* GaZr4N3 [P63/mmc], interstitial N: r2SCAN Eb of one added N atom 0.66 eV, volume occupied by a single inserted N atom 3.9 Å^3, change in total cell magnetisation on addition of one nitrogen atom 0.00 Bohr magnetons
* In8As7P [F-43m], interstitial N: r²SCAN+rVV10 Eb of one added N atom -2.12 eV, volume occupied by a single inserted N atom 13.6 Å^3, change in total cell magnetisation on addition of one nitrogen atom 1 Bohr magnetons
* Zr₆C₃O₂ [C2/m], N interstitial defect (Nᵢ): r2SCAN (remark: with the framework broken) Eb of one added N atom 3.37 eV
* NiAs-type AlP [P63/mmc], interstitial N: r2SCAN Eb of one added N atom -0.15 eV, volume occupied by a single inserted N atom 8.9 Å^3, change in total cell magnetisation on addition of one nitrogen atom 0.00 Bohr magnetons